First-principles data

compound  system  method  remark  result
hydrolysis of the Si–N linkage of the Si(OH)2-NH moiety in a ring-shaped silicon nitride model cluster, Si(OH)2NH(SiH2NH)2, in water with H3O⁺ acting as the acid  associative pathway, 3 additional explicit waters, etchant concentration 1 mol/L  ωB97M-V/SMD//B3LYP-D4  this method missed its lab check  electronic energy of the product complex relative to the isolated reactants -124.8 kJ mol⁻¹
polar orthorhombic (Pca21) ZrO2 with Y on 12.5% of the cation sites, Ce on 6.25% of the cation sites and compensating vacancies on 3.12% of the O sites  stress-free, one quasi-random Zr26Y4Ce2O62 cell  HSE06  not checked against measurements; the polar phase is strongly distorted  tr(ε_∞)/3 4.59
gaseous AlH2(OiPr)  name: dihydrido(isopropoxo)aluminium  ωB97M-V//ωB97X-D3(BJ)  not checked against measurements  IE_v 10.32 eV; adiabatic ionization energy (AIE) 9.44 eV; adiabatic electron affinity EA_ad 0.03 eV; first VDE of the corresponding monoanion 0.82 eV
hexafluoroacetylacetone (enol) adsorbed on Si(111), with one H on each top Si atom  associative (non-dissociative) adsorption at 0.87 nm⁻²  r2SCAN+rVV10  at best metastable, as a reacted form is lower in r2SCAN+rVV10  net QTAIM charge of the adsorbate -0.05 e; adsorption-induced change in vacuum level, ΔE_vac 0.04 eV